* O1 Zn1, point defect Cl_O: DD-RSH-CAM d_NN(Cl–Zn) at q = +1 2.34 Å, chlorine displacement from the lattice site in the +1 charge state 0.05 Å